Simulation summary

According to r2SCAN+rVV10, the Al(111)/w-Al<sub>0.67</sub>Sc<sub>0.33</sub>N(0001)/Al(111) capacitor in short circuit (8 cation planes thick, ordered alloy with zigzag chains of the rarer cation, fcc Al strained to fit the film, abrupt single-domain model, with 1/3 H added for each outermost cation at its top interface, polarized away from the top interface, at the interface that the polarization points toward) (remark: not checked against measurements; an electrode reconstructed) has a number of film–electrode Al–Al contacts per unit area of 3.6 per nm², a min. Al–Al contact length, film to electrode of 2.74 Å, a mean interfacial contact distance d(Al–Al) between film and electrode of 2.74 Å, an area-normalised count of contacts from film scandium to electrode aluminum of 10.9 per nm², a minimum distance between Sc in the film and Al in the electrode of 3.06 Å and an average length of interfacial contacts between Sc atoms of the film and Al atoms of the electrode of 3.12 Å.